DFT results

Formula, Symmetry, Case, Functional, Average outward movement of the atoms coordinating the defect site [Å], max. displacement of host atoms [Å]
Sr3BiS4, #139, "v_S[0] center (next to 1 Bi and 5 Sr), calculated in a cell of 32 atoms", r²SCAN, -0.345, 2.372
BiAs3, #166, "v_Bi[0] center, calculated in a cell of 32 atoms", GGA-PBEsol, -0.067, 0.120
Ti2NbRh3, #123, "Rh_Ti[0] center, calculated in a cell of 24 atoms", r²SCAN, 0.051, 0.164
Y3Zn2Ga, P4/mmm, "neutral Zn vacancy, 24-atom cell", r²SCAN, -0.024, 0.049
Y6ScAlN8, #10, "Sc_Y[0] center (site 4 of 4), calculated in a cell of 32 atoms", r²SCAN, -0.056, 0.057
BaCu, #166, "v_Cu[0] center, calculated in a cell of 28 atoms", r²SCAN, 0.224, 0.224
Hf5TaC2, P3m1, "neutral C vacancy (next to 6 Hf), 32-atom cell", r²SCAN, 0.061, 0.063
Au4In3Sn3Sb2, #8, "Sn_In[0] center (site 3 of 3), calculated in a cell of 36 atoms", r²SCAN, 0.022, 0.073
Zr2Ti3N5, #71, "Ti_Zr[0] center, calculated in a cell of 50 atoms", r²SCAN, -0.059, 0.064
Hf2TiNbSi8, #21, "v_Si[0] center (next to 2 Hf, 9 Si and 3 Ti), calculated in a cell of 36 atoms", r²SCAN, -0.093, 1.158
Zr4GaAl, #124, "v_Al[0] center, calculated in a cell of 24 atoms", r²SCAN, 0.000, 0.054
Ga5As3Sb2, #8, "v_Ga[0] center (next to 4 As), calculated in a cell of 30 atoms", r²SCAN, -0.163, 0.193
Zr2TiAu, #123, "v_Ti[0] center, calculated in a cell of 32 atoms", r²SCAN, -0.018, 0.270
Rb5AuO2Po, #123, "v_Rb[0] center (10-fold site), calculated in a cell of 36 atoms", r²SCAN, 0.140, 0.221
LaPd4B, #191, "v_Pd[0] center (6-fold site), calculated in a cell of 36 atoms", r²SCAN, -0.013, 0.043
MgCd2ZnS4, #82, "Zn_Mg[0] center, calculated in a cell of 32 atoms", r²SCAN, -0.080, 0.081
NbWMo6, #123, "Nb_W[0] center, calculated in a cell of 32 atoms", r²SCAN, 0.017, 0.017
AgCuIn2Bi2, #22, "Bi_Ag[0] center, calculated in a cell of 36 atoms", r²SCAN, 0.175, 0.254
BaAs2Te2Se6, #2, "v_Se[0] center (next to 2 As), calculated in a cell of 33 atoms", GGA-PBEsol, -0.494, 0.946
Nb3Ru4Al, P4/mmm, "neutral Nb vacancy (14-fold site), 32-atom cell", r²SCAN, -0.103, 0.218
Zr2TiGeO8, C2/m, "neutral O vacancy (next to 1 Ge and 2 Zr), 36-atom cell", HSE, 0.131, 0.627
MgCd2S3, #156, "v_S[0] center (next to 4 Cd), calculated in a cell of 24 atoms", r²SCAN, -0.358, 0.650
In2Ga2P3As, P3m1, "neutral In-on-P antisite (site 5 of 6), 48-atom cell", r²SCAN, 0.171, 0.319
Zn2SSe, #8, "v_Zn[0] center (site 2 of 6), calculated in a cell of 24 atoms", GGA-PBEsol, -0.167, 0.211